Calculated properties

compound & space group & method & heat of formation [eV per atom] \\
\hline
wurtzite-stannite Cu$_{2}$CdGeS$_{4}$ & - & HSEsol & -0.55 \\
KBaB5O9 & P21/c & PBEsol & -2.62 \\